First-principles data

With r2SCAN+rVV10, we obtain for a (001)-oriented silver tetrachloroaurate surface in C2/c, monoclinic (terminated by half a plane of Ag, with Cl beneath, from the bulk band edges) an ionization energy of 6.88 eV.
With r²SCAN, we obtain for a (101)-oriented Tl2Fe3S4 surface in Ibam, orthorhombic (S-terminated, with S beneath, from the bulk band edges) an ionization energy of 4.28 eV.
Calculations on a (02-21)-oriented Sr4RhO6 surface in R-3c, rhombohedral (O-terminated, with Sr2O (out of Sr2O2) and O beneath, from the bulk band edges) with r²SCAN yield an ionization energy of 3.07 eV.
With HSE06, we obtain for a (110)-oriented MgCdZn2Te4 surface in I-42m, tetragonal (MgCdTe2-terminated, with Zn2Te2 beneath, from the bulk band edges) an ionization energy of 5.74 eV.
Calculations on a (10-11)-oriented ordered Ga0.5Al1.5O3 surface in R-3, rhombohedral (AlO-terminated, with O and AlO beneath, from the bulk band edges) with r²SCAN yield an ionization energy of 7.38 eV.
With HSE06, we obtain for the (010) surface of BaTa2O6 in Pbam (ending in half a plane of Ba over O, from the bulk band edges) an ionization energy of 6.71 eV.
Calculations on a (111)-oriented double perovskite Ba2MnMoO6 surface (terminated by half a plane of Mn, with BaO3 beneath, from the bulk band edges) with HSE06 yield an ionization energy of 4.01 eV.
Calculations on a (100)-oriented rubidium phosphinate surface in Pnma, orthorhombic (H-terminated, with RbPO2 beneath, from the bulk band edges) with r²SCAN yield an ionization energy of 6.12 eV.
With r2SCAN+rVV10, we obtain for a (01-11)-oriented dicesium cerium hexachloride surface in P-3m1, trigonal (terminated by 2 Cl, with Cl beneath, from the bulk band edges) an ionization energy of 7.81 eV.
Calculations on a (01-12)-oriented Bi6O8S surface in R-3, rhombohedral (BiO-terminated, with O beneath, from the bulk band edges) with HSE06 yield an ionization energy of 5.16 eV.
With r2SCAN+rVV10, we obtain for a (001)-oriented SnP2O3Cl8 surface in P-1, triclinic (terminated by half a plane of Cl, with half a plane of Cl and P beneath, from the bulk band edges) an ionization energy of 7.29 eV.
Calculations on a (310)-oriented cadmium thioindate surface in Fd-3m, cubic (terminated by half a plane of InS2, with S beneath, from the bulk band edges) with r²SCAN yield an ionization energy of 6.64 eV.
With r2SCAN+rVV10, we obtain for a (10-11)-oriented Ba5As3 surface in P6_3/mcm, hexagonal (Ba-terminated, with As beneath, from the bulk band edges) an ionization energy of 2.85 eV.
With r²SCAN, we obtain for the (110) surface of Li2CdSiS4 in Pmn21 (ending in Cd over S, from the bulk band edges) an ionization energy of 6.18 eV.
With r²SCAN, we obtain for a (100)-oriented strontium oxyorthosilicate surface in I4/mcm, tetragonal (Sr-terminated, with 2 O beneath, from the bulk band edges) an ionization energy of 3.70 eV.
With HSE06, we obtain for the (010) surface of LaBiO4 in C2/c (ending in 2 O over La, from the bulk band edges) an ionization energy of 8.20 eV.
Calculations on a (111)-oriented C22H24CuN4O4 surface in P-1, triclinic (terminated by half a plane of H, with half a plane of H and H beneath, from the bulk band edges) with HSE06 yield an ionization energy of 6.51 eV.
With HSE06, we obtain for a (101)-oriented AgZn2AlSe4 surface in I-42m, tetragonal (terminated by half a plane of Ag, with Se beneath, from the bulk band edges) an ionization energy of 6.21 eV.
With HSE06, we obtain for a (001)-oriented wittichenite BiCu3S3 surface (Cu-terminated, with S beneath, from the bulk band edges) an ionization energy of 5.80 eV. In the lab, BiCu3S3 (P212121) shows an ionisation energy of 4.98 eV (XPS).
Calculations on a (001)-oriented calcium orthosilicate surface in P2_1/c, monoclinic (O-terminated, with 2 Ca beneath, from the bulk band edges) with HSE06 yield an ionization energy of 6.93 eV.
With r²SCAN, we obtain for a (001)-oriented lanthanum copper oxyselenide surface in P4/nmm, tetragonal (terminated by half a plane of Cu, with Se beneath, from the bulk band edges) an ionization energy of 5.14 eV.
With r²SCAN, we obtain for a (31-2)-oriented Bi2MgO4 surface in C2/m, monoclinic (Bi-terminated, with O beneath, from the bulk band edges) an ionization energy of 5.43 eV.
Calculations on the (011) surface of KTb2CuS4 in Cmcm (ending in S over K and Tb, from the bulk band edges) with r²SCAN (remark: 4f levels left out) yield an ionization energy of 4.11 eV.
With r²SCAN, we obtain for the (011) surface of Pb6CdTeO10 in C2221 (ending in O (out of CdO) over 2 Pb (out of Pb2O2), 2 O (out of Pb2O2), PbO, Cd (out of CdO) and O, from the bulk band edges) an ionization energy of 5.67 eV.
Calculations on a (20-1)-oriented MnCr2Se4 surface in C2/m, monoclinic (Se-terminated, with Cr, Se and Mn beneath, from the bulk band edges) with r²SCAN yield an ionization energy of 5.47 eV.
With r²SCAN, we obtain for a (11-1)-oriented Cu2ScO4 surface in C2/c, monoclinic (O-terminated, with O and 3 Cu beneath, from the bulk band edges) an ionization energy of 6.93 eV.
Calculations on a (110)-oriented Cu2MgSiTeSe3 surface in Cm, monoclinic (terminated by half a plane of Mg, with Se beneath, from the bulk band edges) with HSE06 yield an ionization energy of 6.08 eV.
Calculations on a (001)-oriented SrAg2GeF8 surface in P2/m, monoclinic (terminated by half a plane of Ag, with F beneath, from the bulk band edges) with HSE06 yield an ionization energy of 6.20 eV.
Calculations on a (112)-oriented ordered AlAs0.5P0.5 surface in P-4m2, tetragonal (Al2AsP-terminated, with Al2AsP beneath, from the bulk band edges) with r²SCAN yield an ionization energy of 5.74 eV.
With r²SCAN, we obtain for a (101)-oriented CaMgGe surface in Pnma, orthorhombic (CaGe-terminated, with Ca beneath, from the bulk band edges) an ionization energy of 2.85 eV.
With r2SCAN+rVV10, we obtain for a (111)-oriented Ag2CuVTe4 surface in P-42m, tetragonal (V-terminated, with Te beneath, from the bulk band edges) an ionization energy of 4.64 eV.
With HSE06, we obtain for the (11-20) surface of VSiF6 in R-3 (ending in F over F and F, from the bulk band edges) an ionization energy of 6.58 eV.